DFT results

At the HSE06-D3(BJ)//r2SCAN+rVV10 level, the reaction ZrCp(NMe2)3 → Zr(C5H5)(NMe2)2* + NMe2* (dissociative adsorption) on bare α-quartz SiO2(0001), closed by siloxane bridges (1.44 nm² cell) (remark: r2SCAN+rVV10 missed its lab check on barriers; may be largely strain; the saddle may be that of another motion) shows a forward barrier from the adsorbed state of 2.97 eV, a ΔE‡ relative to separated reactants of 2.13 eV and an overall kinetic barrier (largest E_later − E_earlier over all pairs of states) of 2.97 eV.